{"formula": "LiO (dilithium peroxide)", "sg": "P-62m", "case": "at 3 GPa", "xc": "DFT-r2SCAN", "lattice parameter a [Å]": 5.235, "lattice constant c [Å]": 3.919, "ρ_calc [g/cm3]": 2.457, "⟨d_NN⟩ [Å]": 1.756, "d_min(O–first shell) [Å]": 1.507, "largest O–ligand distance in the first coordination shell [Å]": 1.519, "expt.": "LiO (hexagonal, P63/mmc) at ambient pressure: density = 2.31 g/cm³ (298 K)"}